Computed values

When the reaction Ga(C2H5)3(g) → Ga(C2H5)2* + C2H5* (dissociative adsorption) at the two atoms of one dimer (bare Si and bare Si) on otherwise H-covered Si(001)-2×1 (2.36 nm² cell) is calculated with RPBE//r²SCAN+rVV10 (remark: not checked against measurements), the adsorption energy before reaction (negative if bound) is 0.02 eV and the reaction energy (from the separated reactants to the product) is -1.80 eV.
When an O atom (bonded to 3 In and 1 Zn at 2.03 to 2.30 Å) in melt-quenched amorphous InGaZnO4 (quench rate 270 K/ps) (defect-free, quenched sample 3) is calculated with LAK on r²SCAN geometries (remark: such values missed their lab check; a learned potential made the glass), the quadrupole coupling C_Q of ¹⁷O is -1.37 MHz.